DFT results

[PBE] Sn₃C₂Ge (P3m1), (112̄0) facet, 7.6 Å thick film: CBM depth below vacuum = 4.09 eV
[PBE] Y₂Sc₂InN₅ (I4/mmm), (110) facet, 7.1 Å thick film: calculated energy gap = 0.49 eV
[r2SCAN] cubic Ag2O (Pn-3m): c11 = 83.67 GPa, c12 = 82.32 GPa, c44 = -0.90 GPa
[PBE+D3(BJ)] BiSbSeTe₂ (R3m), nanosheet, 2-layer-thick film: me* = 0.10 mₑ
[PBEsol] Cu₂InGaO₄ (P3̄m1), (101̄0) facet, 8.2 Å thick film: E_vac − E_VBM = 5.04 eV
[PET-MAD-S 1.6 (machine-learned potential)] CaCdSn (P31m), neutral Sn vacancy (V_Sn) (next to 3 Ca and 6 Cd), 27-atom supercell, elemental reference states: defect formation enthalpy ΔHf = 1.60 eV
[PBEsol] LaYO₃ (P3m1), (112̄0) facet, 5.7 Å thick film: surface energy per unit area = 1.27 J/m2
[PET-OMat-S (machine-learned potential)] Sc₃In₂Ga₃BAl₃N₁₂ (P3): ΔHf = -0.88 eV/atom
[PBEsol] SnSiGeN4 (Pm): mean electronic dielectric constant ε∞ = 5.418, static refractive index n(0) averaged over directions = 2.328
[PBE] HfO₂ (P4₂/nmc) (remark: doubtful): hole effective mass (harmonic mean over directions) = 1.248 mₑ
[r2SCAN] CaPd₂Ge₂ (I4/mmm), Hf substituting for Ca (Hf_Ca), 1 out of 5: electronic density of states near the Fermi level (within about 0.4 eV) = 0.493 states/eV per atom
[PBE] TiIrSi₂ (Pmc2₁), (010) facet, 4.7 Å thick film (remark: doubtful: the k-mesh, or the interpolation on it, may be too coarse): electronic density of states near the Fermi level (within about 0.2 eV) = 0.734 states/eV per atom
[LDA] AlGa2B3P6 (Cm) (remark: doubtful: it includes the strain energy of another functional's geometry): mixing enthalpy with respect to R3m GaBP₂ and R3m AlBP₂ = 0.923 meV per atom
[PBE] Ta₂TiC₃ (P3̄m1), (101̄0) facet, 8.1 Å thick film (remark: doubtful: it includes the strain energy of another functional's geometry): surface energy per unit area = 3.74 J/m2
[PET-OMat-S (machine-learned potential)] rocksalt PbSe (Fm3̄m), (001) facet, 18.3 Å thick film: surface energy per unit area = 0.15 J/m2
[LDA] MnZnS₂, film, in (110) orientation,, ~7 Å thick ({100} of the parent cubic lattice), outermost Mn replaced by Ba: calculated energy gap = 0.00 eV
[WC] HfMoP₂ (Imm2): DOS at EF = 0.150 states/eV per atom, avg. Fermi velocity vF = 3.095 10⁵ m/s
[rev-vdW-DF2] CdCl2-type NiI₂, nanosheet, layer count 1 (remark: not the ground state): ΔHf = -0.34 eV/atom
[PBEsol] Ga₂Al₃P₃As₂ (Cm), (010) facet, 3.9 Å thick film: E_vac − E_VBM = 5.70 eV
[PBEsol] ZnPt, film, in (001) orientation,, thickness ≈ 7 Å: cell parameter a = 4.851 Å, lattice parameter b = 4.851 Å, mean nearest-neighbor separation = 2.538 Å, thickness t measured between outermost atomic centres = 5.646 Å
[PBE] PtSSe (P3̄m1): electronic density of states near the Fermi level (within about 0.4 eV) = 0.199 states/eV per atom
[r²SCAN+rVV10] AgBiS2 (R-3m), (11-20) surface, 8.0 Å film: E_vac − E_VBM = 4.83 eV
[PBE] In₂Ga₂AsSb₃ (R3m), neutral Ga vacancy (V_Ga) (next to 1 As and 3 Sb), periodic cell with 32 atoms: electronic density of states near the Fermi level (within about 0.4 eV) = 0.284 states/eV per atom
[PET-OMat-S (machine-learned potential)] ScAlN₂ (P4/mmm), neutral N vacancy (V_N) (next to 2 Al and 4 Sc), 32-atom supercell, elemental reference states: defect formation enthalpy ΔHf = 3.52 eV
[PET-OMat-S (machine-learned potential)] InVC2 (R3m): ΔHf = 0.65 eV/atom
[PBE] NiH, film, in (001) orientation,, roughly 9 Å in thickness, outermost Ni sites occupied by Co: vacuum work function = 4.79 eV
[LDA] V₆Bi₃Sb (R3m): mean atomic volume = 17.8 Å³ per atom
[optB88-vdW] TaSnSe₄ (P3̄m1), neutral Se vacancy (V_Se) (next to 3 Ta), periodic cell with 24 atoms: electronic density of states near the Fermi level (within about 0.4 eV) = 0.277 states/eV per atom
[PBE+D4] zinc-blende InP (F-43m), neutral P interstitial, 32-atom cell: calculated largest energy gap near the Fermi level = 0.576 eV, calculated energy gap between occupied and unoccupied states = 0.000 eV [observed: undoped InP (cubic (-43m), F-43m): band gap 1.35 eV]
[PBE] Mg₅Au (R32), (101̄0) facet, 4.6 Å thick film: surface energy per unit area = 0.76 J/m2
[PBE] Bi4AsTe4I (C2/m), (010) surface, 8.7 Å film: E_vac − E_VBM = 4.91 eV
[r2SCAN] SnGe₂S₄O₂ (P1): mean atomic volume = 21.9 Å³ per atom